Calculated properties

At the r2SCAN+rVV10 level, Bi2SrTe4 [R-3m] shows a hole mass (in the ab plane) of 0.47 m_e and a hole mass (along c) of 4.8 m_e.
At the r2SCAN+rVV10 level, C4H8N4O2 [P-1] shows a hole mass (at 15° from [011]) of 3.6 m_e, a hole mass (at 25° from [1−10]) of 5.8 m_e and a hole mass (at 27° from a) of 7.7 m_e.
At the r2SCAN+rVV10 level, AlAg2SbTe4 [I-4] shows a hole mass (in the ab plane) of 0.51 m_e and a hole mass (along c) of 0.54 m_e.
According to r2SCAN+rVV10, ordered MgBr0.5Cl1.5 [R-3m] has a hole mass (in the ab plane) of 5.5 m_e and a hole mass (along c) of 0.73 m_e.
According to r2SCAN+rVV10, AgTl2Br2Cl2 [Pmm2] has a hole mass (along a) of 0.44 m_e, a hole mass (along c) of 0.61 m_e and a hole mass (along b) of 0.61 m_e.
At the r2SCAN level, Li2BeTiO4 [I-4] shows a hole mass (in the ab plane) of 4.4 m_e and a hole mass (along c) of 5.3 m_e.
According to r2SCAN, RbBeVSe3 [Cmcm] has a hole mass (along a) of 0.39 m_e and a hole mass (along c) of 2.1 m_e.
According to r2SCAN+rVV10, LaOHBr2 [P2_1/m] has a hole mass (along b) of 0.88 m_e, a hole mass (at 11° from c) of 1.6 m_e and a hole mass (at 11° from the normal to the bc plane) of 2.2 m_e.
According to r2SCAN, solongoite (Ca2B3O8H4Cl) has a hole mass (at 27° from [101]) of 6.7 m_e, a hole mass (along b) of 11 m_e and a hole mass (along [10−1]) of 19 m_e.
According to r2SCAN+U, U3O7S [Pm] has a hole mass (along c) of 22 m_e.
According to r2SCAN+U, PuIn2NiO8 [C2/m] has a hole mass (along b) of 1.9 m_e, a hole mass (at 2° from the normal to the bc plane) of 5.9 m_e and a hole mass (at 2° from c) of 32 m_e.
According to r2SCAN+rVV10, C13H15Cl4NO4 [P2_1] has a hole mass (along [10−1]) of 19 m_e and a hole mass (at 28° from [101]) of 39 m_e.